First-principles data

[MS0] Pd3NiAu2 (P4/mmm): density of states within about 0.2 eV of the Fermi level = 0.614 states/eV per atom, spin polarisation near the Fermi level = -44.58 %, largest spin moment on one atom = 1.206 μB
[DFT-PBEsol] W2Co2NiRh (C2), -0.8% biaxial strain in the (001) plane: density of states within about 0.2 eV of the Fermi level = 1.050 states/eV per atom, energy relative to the unstrained cell = 2.982 meV/atom, mean in-plane stress, positive in tension = -4.849 GPa